| crystal | space group | theory | result |
|---|---|---|---|
| Na2Zn3(SeO3)4·2H2O | C2/c, monoclinic | r²SCAN+rVV10 | volume 13 Å³ per atom |
| AuAs2 | Pa-3, cubic | r2SCAN meta-GGA | permittivity at 633 nm (ε1) 5.1; permittivity at 633 nm (ε2) 27 |